Simulation summary

Q: What does DFT-PBEsol give for a 2-atom antimony cluster adsorbed on the α-cristobalite SiO2(101) surface bearing 2.4 trimethylsiloxy and 2.4 OH groups per nm² (lowest-energy isomer identified, without surface reaction) (remark: the same calculation in r2SCAN+rVV10 missed its lab check; an atom lies within the surface; may include a change of the surface itself; includes the cost of raising sunken adatoms to the surface)?
A: The binding energy per atom relative to isolated adatoms (positive = bound) is 1.77 eV and the energy to remove one atom from the cluster as an isolated adatom is 3.54 eV.

Q: What does r2SCAN+rVV10 give for a shorted metal-ferroelectric-metal structure of Pca2_1 Hf0.5Zr0.5O2(001) with W(110) as top and bottom electrodes (8 cation planes thick, ordered alloy, bcc W strained to fit the film, abrupt single-domain model, polarization counted from cubic fluorite, with Pt in place of the metal of the electrode's first plane at its top interface, polarized away from the top interface, at the interface that the polarization points toward) (remark: not checked against measurements; an electrode reconstructed)?
A: The O(film)–W(electrode) contacts per unit interface area is 8.8 per nm², the minimum d(O–W) across the interface (film O, electrode W) is 2.02 Å, the mean interfacial bond length between film O and electrode W is 2.08 Å, the Zr(film)–W(electrode) contacts per unit interface area is 15.1 per nm², the minimum d(Zr–W) across the interface (film Zr, electrode W) is 2.84 Å and the mean interfacial bond length between film Zr and electrode W is 3.28 Å.

Task: estimate the DFT-r2SCAN result for an ordered alloy with Si on 1 of 8 Ga sites in AsGa [No. 216] (cell formula Ga7SiAs8, SG F-43m, charge 0, shear plane (111), shear direction [11-2], other σij = 0).
Answer: change in volume when sheared to 1.4% strain 0.0 %, change in volume when sheared to 3.5% strain -0.1 %, change in volume when sheared to 7% strain -0.4 %, change in volume when sheared to 10.5% strain -0.8 %, change in volume when sheared to 14% strain -1.3 % and change in volume when sheared to 17.5% strain -1.7 %

Task: estimate the HSE06 on r2SCAN geometries result for 4H-SiC (P63mc) with Mg on 6.25% of the Si sites (3.0×10²¹ cm⁻³) (periodic array of neutral dopants, site beside 4 C (quasi-cubic), at the undoped r2SCAN lattice, site symmetry 3m, no spin-orbit coupling) (remark: not checked against measurements; another form is close in energy, and other methods may prefer it; the valence band edge is ill-defined).
Answer: computed mean energy of the second-lowest minority-spin in-gap impurity band relative to the VBM 1.82 eV, computed lower edge of the second-lowest minority-spin impurity band in the band gap relative to the VBM 1.21 eV, computed upper edge of the second-lowest minority-channel impurity band within the gap, above the valence-band edge 2.18 eV, filling of the second-lowest minority-spin dopant-induced band in the gap 0.0 %, localisation on Mg of the second-lowest minority-spin in-gap impurity band 9 % and site-projected weight on the neighbors of Mg (second in-gap impurity band from the bottom, minority spin) 69 %

Q: What does RPBE//rev-vdW-DF2 give for the reaction SiH4* → SiH3* + H* on Si-terminated IrSi(011) (axes b < a < c) precovered with 4.4 PF3 per nm² (slab area 1.57 × 10⁻¹⁴ cm² per cell) (remark: the saddle is mainly another motion than the bond's breaking; the reactant is unbound in this method, so this means little)?
A: The forward barrier Ea,fwd, referenced to the adsorbed reactant is 0.59 eV.

Q: What does RPBE on rescaled rev-vdW-DF2 geometries give for phosphorus ingress at the stepped (211) face of iridium (1.4 P atoms/nm², from the lowest-energy site within 2.15 Å below the surface to the lowest-energy site at a depth of 2.15–4.3 Å) (remark: not checked against measurements; a host atom moved far off its site; metastable, as a structure with a displaced host atom lies lower; the saddle leads to a state with a displaced host atom; not the effective barrier, as the route passes a lower minimum that would trap the atom)?
A: The saddle-point energy relative to the initial site, ZPE not included is 2.79 eV.

Q: What does DFT-r2SCAN give for Al segregated at the Σ9 (114)[1-10] symmetric tilt grain boundary in bcc W (replacing W at the most compressed boundary site, coverage of one solute atom per 0.85 nm²) (remark: this method missed its lab check)?
A: The E_seg vs. substitutional solute in bulk W (E_seg < 0: segregation favored) is -0.74 eV.

Task: estimate the HSE06-D3(BJ)//r2SCAN+rVV10 result for the etch step (*Si)SiF3 + Br(g) → *Si• + SiBrF3(g) (Br• breaking the last Si-Si back bond; once the site has reacted with 2 F2) on Si(111), with one F on each top Si atom (1.15 nm² cell) (remark: this method missed its lab check on barriers; an adsorbed atom starts beneath the surface; its electronic state is in doubt; semilocal DFT tends to lower or remove radicals' barriers; without the halogen atom's spin-orbit coupling).
Answer: relative energy of the transition state, with the separated reactants as zero 0.38 eV

Q: What does DD-PBE0 on HSE06 geometries give for substitutional Au on the Si site (Au_{Si}) in zincblende CSi (3C polytype, charge +2, spin 1/2, about C3v symmetry, nucleus: Si with 4 C at 1.87 to 1.88 Å, 5.03 Å from the atom with the most spin, mean of 3 alike)?
A: The Voronoi spin population of the atom is 0.013 electrons.

Q: What does DFT (LDA) give for polar orthorhombic Hf0.5Zr0.5O2 (space group 29) with cation-site Sr at 3.12% and compensating O vacancies on 1.56% of the O sublattice ((001) thin film, in-plane biaxial strain +1%, one Zr16Hf15SrO63 quasirandom supercell, homogeneous ferroelectric switching along the polar/spacer layer-exchange path) (remark: not checked against measurements)?
A: The energy barrier for polarization reversal is 39.5 meV per formula unit, the energy of the switched state relative to the initial state, with the dopant sites unchanged is 18.5 meV per formula unit and the half the switched polarization along c is 49.2 μC/cm2.

Task: estimate the r2SCAN+rVV10 result for a HfS2/CuInP2Se6 heterostructure (monolayer on polar monolayer) (HfS2 on the polar layer's Cu-bearing face, √3×√3 on 1×1 cells twisted by 30°, polar layer strained to fit with its dipole pointing at the interface) (remark: not checked against measurements).
Answer: VBO (HfS2 − polar layer) -1.195 eV, valence band maximum of HfS2 relative to the vacuum level below the polar layer -7.011 eV, CBM of HfS2 relative to the CBM of the polar layer -1.122 eV and HfS2 conduction band edge position versus the vacuum level outside the polar layer's bottom surface -5.390 eV

Task: estimate the harmonic transition-state theory on rev-vdW-DF2 result for SiBr2Cl2* dissociation to SiBrCl2* and Br* on Mo/Si-terminated t-MoSi2(110) (remark: this method missed its lab check on barriers; the saddle has no imaginary mode on a rigid slab; the barrier may be too low, as DFT didn't follow the whole path).
Answer: log10(kf/s⁻¹) at 200 °C 9.4, log10(kf/s⁻¹) at 300 °C 10.0, log10(kf/s⁻¹) at 400 °C 10.4, log10 of the reverse rate constant in s⁻¹ at 300 °C, per site at unit coverages 5.1 and common logarithm of the reaction probability per molecule striking the surface from the gas at 300 °C 0.0

Task: estimate the HSE06 on r2SCAN geometries result for an O atom (neighbours Ga at 1.81 Å (which has 4 O), Ga at 1.85 Å (4 O), Ga at 2.17 Å (4 O); 2.59 Å from the defect) at an O vacancy with one H 2.6 Å away (charge -1; as H on metal; the missing O was bonded to 3 Ga; the metals nearest to the vacant site are Ga at 1.4 Å, Ga at 1.6 Å, Ga at 2.2 Å, Ga at 3.4 Å and Zn at 3.4 Å) in amorphous Ga-Zn-O with Ga:Zn = 2:1 (remark: such values missed their lab check; a learned potential made the glass; metals trap two of the electrons).
Answer: oxygen-17 quadrupolar coupling C_Q -5.79 MHz and electric-field-gradient (EFG) asymmetry η 0.82

Q: What does DFT-r2SCAN give for an O atom (bonded to 3 In and 1 Ga at 1.93 to 2.27 Å) in amorphous In-Ga-O with In:Ga = 2:1 (non-defective cell, melt-quench realization 8) (remark: such values missed their lab check; a learned potential made the glass)?
A: The oxygen-17 quadrupolar coupling C_Q is -2.35 MHz and the electric-field-gradient (EFG) asymmetry η is 0.50.

Task: estimate the DFT (LDA) result for polar orthorhombic (Pca21) Hf0.5Zr0.5O2 with Ti on 12.5% of the cation sites ((111) film at +2% biaxial strain, one quasi-random Hf14Zr14Ti4O64 cell, uniform polarization reversal with the polar and spacer layers swapping roles) (remark: not checked against measurements).
Answer: energy barrier for polarization reversal 67.8 meV per formula unit, energy of the switched state relative to the initial state, with the dopant sites unchanged -1.3 meV per formula unit and half the switched polarization along c 47.8 μC/cm2

Task: estimate the LAK on r2SCAN geometries result for an O atom (bonded to 2 Ga and 2 Zn; 2.84 Å from the defect) at an O vacancy holding one H (charge +1; as H on metal; the missing O was bonded to 1 In and 2 Ga; nearest metals Ga at 1.9 Å, In at 2.1 Å, Ga at 2.4 Å, Zn at 2.8 Å and In at 3.6 Å) in amorphous In-Ga-Zn oxide (In:Ga:Zn = 1:2:1) (remark: such values missed their lab check; a learned potential made the glass).
Answer: oxygen-17 quadrupolar coupling C_Q -1.41 MHz

Task: estimate the optB88-vdW//rev-vdW-DF2 result for the loss of one O atom from adsorbed CCO to the Mo(321) surface, leaving C2* and O*, at an oxygen precoverage of 18.9 atoms per nm² (slab area 1.11 × 10⁻¹⁴ cm² per cell) (remark: the same calculation in rev-vdW-DF2 missed its lab check on clean surfaces' barriers; the layer has a lower arrangement that the search missed; the barrier may be too high, as the path starts above the reactants' lowest state; the surface itself rearranges; counts from the reactant's rearranged layer; the top may be too high, as its layer is in a higher form than the reactant's; may include a further rebuilding of the surface).
Answer: transition-state destabilisation relative to the clean surface, both energies referenced to the gas (positive = less stable) 6.48 eV

Task: estimate the DFT-HSE06 result for substitutional La on the Hf site paired with substitutional Y on the Hf site (La_{Hf}–Y_{Hf}) in HfO2 [No. 29] (charge -1, spin 1/2, about C1 symmetry, nucleus: Hf with 7 O at 2.03 to 2.27 Å, 2.06 Å from the atom with the most spin) (remark: this charge is never the stable one; the electron may be partly the host's own).
Answer: Voronoi spin population of the atom -0.015 electrons, PAW-sphere s spin population of the atom -0.001 electrons, integrated p spin density inside the atomic PAW sphere -0.001 electrons and d contribution to the site's PAW-sphere spin magnetisation -0.015 electrons

Task: estimate the HSE06 on r2SCAN+rVV10 geometries result for wurtzite AlN with 16.7% Zn and 16.7% Zr on the cation sublattice ((0001) film, +2% biaxial strain, one Al32Zn8Zr8N48 SQS, lowest-barrier unconstrained switching path found, 48 f.u.).
Answer: computed VBM–CBM gap (at the transition state) 2.92 eV

Task: estimate the DFT-r2SCAN result for cubic BN (F-43m) doped with Cd on 3.12% of the B sites (2.7×10²¹ cm⁻³) (periodic charge-neutral doping, pristine r2SCAN lattice constants, SOC not included) (remark: not checked against measurements; the valence band edge is ill-defined).
Answer: ΔE on doping, lowest split VBM level (majority spin) -0.536 eV, majority-spin VB edge spectral weight in the lowest split component 54 %, energy of the second-lowest majority-spin VBM-derived level relative to the undoped VBM 0.571 eV and spectral weight of the second-lowest VBM-derived level (majority spin) 39 %

Task: estimate the HSE06-D3//r2SCAN+rVV10 result for Pt(MeCp)Me3 adsorbed on bare Cu2O(111) (not dissociated, surface concentration 0.81E14 cm-2) (remark: not checked against measurements; partly dissociated, with a bond stretched by over 18%).
Answer: E_ads (negative for stable adsorption) -1.90 eV

Task: estimate the DFT-r2SCAN result for substitutional N on the O site paired with substitutional Si on the Zn site (N_{O}–Si_{Zn}) in wurtzite OZn [No. 186] (charge +1, Cs symmetry, local vibrational mode: the 6th highest of 10) (remark: may lie within the host's longitudinal optical band).
Answer: KE(defect N)/KE(mode) 0.61, proportion of the vibrational mode's kinetic energy carried by an O neighbour 1.69 Å away from the Si of the defect (greatest share of 3 such neighbours) 0.07, fraction of the mode's kinetic energy on an O atom 1.69 Å from the defect's Si (2nd largest fraction among 3 such atoms) 0.05, KE(defect Si)/KE(mode) 0.03, fraction of the mode's kinetic energy on an O atom 1.69 Å from the defect's Si (3rd largest fraction among 3 such atoms) 0.03 and angle between the c axis and the displacement of the defect N atom 44 °

Task: estimate the optB88-vdW on rev-vdW-DF2 geometries result for an ordered monolayer of the phosphonic acid C18H39O3P (R-PO(OH)2 → RPO3* + H2, R = octadecyl) on clean Rh(111) single-crystal surface (4.02 molecules/nm², 1 per cell) (remark: this kind of calculation missed its lab check; such changes were mostly too negative; noisy by about 0.05 eV).
Answer: work-function modification Δϕ due to the coating -1.05 eV

Q: What does HISS give for Au on Ga's site in beta-Ga2O3 [C2/m] (on the Ga site with 6 O neighbours at a mean 2.00 Å, net spin 1 μB at charge +1 and 0 μB at charge 0) (remark: from an extrapolated curve; such barriers missed their lab check, and real ones can be far lower)?
A: The classical barrier for electron capture at charge state +1 (configuration-coordinate diagram) is 0.47 eV.

Task: estimate the r2SCAN+rVV10 result for the reaction Si3H8(g) → SiH(SiH3)2* + H* (dissociative adsorption) at the two atoms of one dimer (bare Ge and bare Ge) on otherwise Cl-passivated Ge(001)-2×1 surface (slab model with a 2.56 nm² lateral cell).
Answer: zero-point energy correction to the activation energy from the adsorbed state -0.05 eV, ΔZPE of the transition state relative to the separated reactants -0.02 eV, zero-point correction to E_ads before reaction 0.03 eV and ZPE contribution to the overall reaction energy, from the separated reactants to the product 0.06 eV

Task: estimate the r2SCAN on HSE06 geometries result for substitutional Ir on the Si site (Ir_{Si}) in beta-N4Si3 (charge state -1, S = 1, approximately Cs symmetry) (remark: the ground state is unsure).
Answer: spin population summed over all Ir atoms 1.16 electrons, spin population summed over all N atoms 0.70 electrons and spin population summed over all Si atoms 0.14 electrons

Q: What does HSE06 on r2SCAN geometries (VASP) give for B on C's site at the intrinsic stacking fault on (111) in C [No. 227] (defect charge 0, associated charge carrier included, high-doping limit) (remark: not checked against measurements; the cell has little or no gap)?
A: The segregation energy at the site closest to the fault plane (negative = bound) is -0.207 eV.

Q: What does optB86b-vdW give for a bilayer of ZrSSe (S-Zr-Se from the bottom) on ZrSSe (Se-Zr-S from the bottom) in AcB AcB stacking (stacking listed bottom to top, anions in uppercase) (remark: not checked against measurements)?
A: The interlayer shear mode frequency in the rigid-layer approximation is 17.9 cm-1 and the ω_LBM (rigid layers) is 36.5 cm-1.

Q: What does optB88-vdW//rev-vdW-DF2 give for the reaction SiH2I2* → SiH2I* + I* on Ni/Si-terminated NiSi(111) precovered with 5.2 I per nm² (1.16 nm² cell) (remark: the same calculation in rev-vdW-DF2 missed its lab check on clean surfaces' barriers; it may split as it lands; the surface itself rearranges)?
A: The forward barrier Ea,fwd, referenced to the adsorbed reactant is 1.66 eV.

Task: estimate the rev-vdW-DF2 result for CH3 adsorbed on Si-terminated CoSi2(111) precovered with 1.8 PF3 per nm² (1.12 nm² cell).
Answer: net Bader charge of the adsorbate -0.59 e, adsorption-induced work function change -0.12 eV and harmonic ν_max of the adsorbate 3054 cm-1

Q: What does transition-state theory on rev-vdW-DF2//r2SCAN+rVV10 give for the reaction O-H* + GaMe3 → O-GaMe2* + CH4 (first ligand exchange) on hydroxylated anatase TiO2(001) with 4.7 terminal OH/nm² (slab model with a 1.28 nm² lateral cell) (remark: r2SCAN+rVV10 missed its lab check on barriers)?
A: The log10 of the reaction rate per free site in s⁻¹ from the gas at 1 Torr and 100 °C is 3.4, the log10 of the reaction rate per free site in s⁻¹ from the gas at 1 Torr and 200 °C is 2.5, the log10 of the reaction rate per free site in s⁻¹ from the gas at 1 Torr and 300 °C is 1.9, the log10 of the reaction rate per free site in s⁻¹ from the gas at 1 Torr and 400 °C is 1.5, the log10(k/s⁻¹) from the adsorbed state at 100 °C is 7.8 and the log10(k/s⁻¹) from the adsorbed state at 200 °C is 8.7.

Task: estimate the harmonic transition-state theory on rev-vdW-DF2 result for the dissociation of adsorbed H2 into 2 adsorbed H on Si-terminated tetragonal WSi2(112) precovered with Cl at 8.0 atoms/nm² (slab area 1.24 × 10⁻¹⁴ cm² per cell) (remark: this method missed its lab check on clean surfaces' barriers; the surface itself rearranges; the layer rearranges into a lower form than its reference; the layer has a lower arrangement that the search missed; may include a further rebuilding of the surface; the products may have a lower form, or attract; the saddle is mainly another motion than the bond's breaking).
Answer: log10 of the reverse rate constant in s⁻¹ at 300 °C, per site at unit coverages 10.6